DFT results

amorphous HfO2 with 6.7 OH per nm², reaction [C5H7O2]* + Hf(MeCp)2Me2 → Me* + [C5H7O2]Hf(MeCp)2Me* (Hf(MeCp)2Me2 = dimethylbis(methylcyclopentadienyl)hafnium) at a full inhibitor layer of acetylacetone (enol) (bound by Hacac + OH* → C5H7O2* + H2O; 3.3 per nm²), less one molecule per cell,, 1.19 nm² cell, gas at 10 Pa / transition-state theory on ωB97M-V//r2SCAN+rVV10 (remark: not checked against measurements; an unconfirmed saddle; one patch of a glass that a learned potential made; with estimated vibrations) / log10[k(250 °C)/s⁻¹] for the adsorbed precursor state reacting -9.5
Ru(0001) (clean surface), bis(1-dimethylamino-2-propoxo)copper adsorbed, simulation cell cross-section 1.57 nm² / transition-state theory on optB88-vdW//r2SCAN+rVV10 (remark: not checked against measurements; the adsorbed molecule has a nearly broken bond) / Arrhenius activation energy for molecular desorption (250 °C) 4.13 eV / log10 k_des (k_des in s⁻¹) for desorption of the intact molecule at 150 °C -29.9 / log10 k_des (k_des in s⁻¹) for desorption of the intact molecule at 250 °C -20.5 / log10 k_des (k_des in s⁻¹) for desorption of the intact molecule at 350 °C -14.1 / log10 k_des (k_des in s⁻¹) for desorption of the intact molecule at 450 °C -9.6
a-Si3N4 with 4.3 NH2/nm² and 4.3 NH/nm², reaction N-H* + HfCl4 → N-HfCl3* + HCl at a full inhibitor layer of octylphosphonic acid (bound by OctPO3H2 + NH2* → PC8H18O3* + NH3; 4.3 per nm²), 1.16 nm² slab cell, gas phase at 10 Pa / transition-state theory on r2SCAN+rVV10 (remark: not checked against measurements; from a constrained structure, not a true saddle; its edge-sharing tetrahedra may be unusually reactive; one patch of a glass that a learned potential made; the final products' energy is unknown; the slab has a lower form; with estimated vibrations) / log₁₀ of the net reaction rate per surface site (s⁻¹) at 150 °C, side reactions ignored -40.1 / log₁₀ of the net reaction rate per surface site (s⁻¹) at 250 °C, side reactions ignored -32.8 / log₁₀ of the net reaction rate per surface site (s⁻¹) at 350 °C, side reactions ignored -27.8
Cu(110) (clean surface), bis(ethylcyclopentadienyl)ruthenium adsorbed, simulation cell cross-section 1.08 nm² / r2SCAN+rVV10 (remark: crowded by its periodic images) / change in the cell's dipole moment on adsorption (positive if its positive end points outward) 0.66 e Å / Φ(with adsorbate) − Φ(without adsorbate) -1.15 eV / ΔZPE for adsorption -0.05 eV / adsorption entropy from harmonic vibrational frequencies at 250 °C and 1 bar -176 J/(mol K)
bare W(110), reaction C4H9S* → C4H8 + SH* at a full inhibitor layer of butanethiol (bound by BuSH → C4H9S* + ½ H2; 6.1 per nm²), 1.48 nm² cell / optB88-vdW//r2SCAN+rVV10 (remark: r2SCAN+rVV10 missed its lab check on layers' densities and losses) / activation barrier 1.77 eV / largest local barrier along the path, from an on-path minimum 2.01 eV / energy change of reaction, with the products still adsorbed 1.54 eV / E_rxn, separated final state 2.11 eV / energy cost of desorbing the volatile by-product 0.57 eV
Si(100)-(2×1), with one H on each dimer atom, reaction MoO2(acac)2 → MoO2(acac)* + acac* (opening one of the surface's Si-Si bonds; MoO2(acac)2 = bis(acetylacetonato)dioxomolybdenum), 2.36 nm² cell / ωB97M-V//r2SCAN+rVV10 (remark: not checked against measurements) / adsorbed-product state energy with respect to the isolated reactants -1.10 eV
clean TiN(100), reaction [C2H6N]* + WCl5 → Cl* + [C2H6N]WCl4* at a full inhibitor layer of bis(dimethylamino)dimethylsilane (bound by SiMe2(NMe2)2 → SiC4H12N* + C2H6N*; 1.1 per nm²), simulation cell cross-section 1.78 nm² / rev-vdW-DF2//r2SCAN+rVV10 (remark: not checked against measurements; other bonds change too) / ΔE, separated reactants → separated products -1.37 eV
Mo(110) (clean surface), reaction InCp → In* + C5H5* (InCp = (cyclopentadienyl)indium) at a full inhibitor layer of aniline (bound by aniline → C6H6N* + ½ H2; 2.6 per nm²), less one molecule per cell,, 1.54 nm² slab cell, gas phase at 10 Pa / transition-state theory on optB88-vdW//r2SCAN+rVV10 (remark: not checked against measurements; the product can fall back, so it assumes a further step that takes 1 s; with estimated vibrations) / log₁₀ of the net reaction rate per surface site (s⁻¹) at 150 °C, side reactions ignored -2.3 / log₁₀ of the net reaction rate per surface site (s⁻¹) at 250 °C, side reactions ignored -1.9 / log₁₀ of the net reaction rate per surface site (s⁻¹) at 350 °C, side reactions ignored -1.7
Cu2O(100) with 5.6 bridging OH per nm² (a model of copper's native oxide), carrying the product of O-H* + Ru(dmpd)2 → O-Ru(dmpd)* + Hdmpd, reaction Ru(dmpd)* + H2 → RuH(dmpd)* + H* (with that H on an atom that held the fragment), simulation cell cross-section 1.43 nm² / HSE06-D3(BJ)//r2SCAN+rVV10 (remark: not checked against measurements; the precursor's own reaction is doubtful; the reference surface relaxed to a lower form) / reaction energy before product desorption, relative to the separated reactants, with the surface annealed -0.50 eV
amorphous SiO2 with 4.1 OH per nm², reaction O-[C5H10F3Si]* + Ru(EtCp)2 → O-Ru(EtCp)* + [C5H10F3Si]EtCp (Ru(EtCp)2 = bis(ethylcyclopentadienyl)ruthenium) at a full inhibitor layer of (dimethylamino)dimethyl(3,3,3-trifluoropropyl)silane (bound by SiMe2(C2H4CF3)(NMe2) + H* → SiC5H10F3* + C2H7N; 2.1 per nm²), less one molecule per cell,, 1.45 nm² cell / rev-vdW-DF2//r2SCAN+rVV10 (remark: not checked against measurements; a higher saddle may lie on the way; an unconfirmed saddle; one patch of a glass that a learned potential made; the slab has a lower form) / TS energy relative to separated reactants 2.69 eV / E_TS − E_IS, with the adsorbed state as initial state (IS) 3.73 eV
bare NiSi(010), in the setting Pnma, whose b is the shortest axis, reaction Hf(NEtMe)4 → C12H31HfN4* + H* (by C-H scission; Hf(NEtMe)4 = tetrakis(ethylmethylamido)hafnium), 2.26 nm² cell, gas at 10 Pa / transition-state theory on rev-vdW-DF2//r2SCAN+rVV10 (remark: this method missed its lab check on sticking probabilities; assumes that the H is carried off; the slab has a lower form; with estimated vibrations) / log₁₀ of the net reaction rate per surface site (s⁻¹) at 150 °C, side reactions ignored 1.6 / log₁₀ of the net reaction rate per surface site (s⁻¹) at 250 °C, side reactions ignored 3.6 / log₁₀ of the net reaction rate per surface site (s⁻¹) at 350 °C, side reactions ignored 3.3 / log₁₀ of the net reaction rate per surface site (s⁻¹) at 450 °C, side reactions ignored 1.9
hydroxylated wurtzite ZnO(0001), with 5.6 bridging OH per nm², reaction Mo(CO)6 → Mo(CO)5* + CO, 1.08 nm² cell, gas at 10 Pa / transition-state theory on r2SCAN+rVV10 (remark: this method missed its lab check on sticking probabilities; the polar slab has an unscreened field) / log₁₀ of the net reaction rate per surface site (s⁻¹) at 150 °C, side reactions ignored -4.6 / log₁₀ of the net reaction rate per surface site (s⁻¹) at 250 °C, side reactions ignored -3.7 / log₁₀ of the net reaction rate per surface site (s⁻¹) at 350 °C, side reactions ignored -3.1 / log₁₀ of the net reaction rate per surface site (s⁻¹) at 450 °C, side reactions ignored -2.6
a-Al2O3 slab with 7.2 surface OH per nm², bis(tert-butylimido)bis(dimethylamido)molybdenum adsorbed on a full inhibitor layer of acetic acid (bound by AcOH + OH* → C2H3O2* + H2O; 5.4 per nm²), simulation cell cross-section 1.11 nm² / r2SCAN+rVV10 (remark: not checked against measurements; crowded by its periodic images; one patch of a glass that a learned potential made; the reference layer relaxed to a lower form; the slab has a lower form) / non-dissociative adsorption energy (negative if bound) -0.85 eV
OH-terminated hexagonal La2O3(0001) at a coverage of 10.0 OH nm⁻², reaction [C4H9S]* + Ru(EtCp)2 → EtCp* + [C4H9S]Ru(EtCp) (Ru(EtCp)2 = bis(ethylcyclopentadienyl)ruthenium) at a full inhibitor layer of butanethiol (bound by BuSH + OH* → C4H9S* + H2O; 5.8 per nm²), less one molecule per cell,, simulation cell cross-section 1.20 nm² / rev-vdW-DF2//r2SCAN+rVV10 (remark: not checked against measurements; from a constrained structure, not a true saddle; other bonds change too; the slab has a lower form; the surface has many forms, and lower ones may exist) / TS energy relative to separated reactants 5.89 eV / E_TS − E_IS, with the adsorbed state as initial state (IS) 6.62 eV